KCdAs in No. 129
functional: HSEsol
volume: 27 Å³ per atom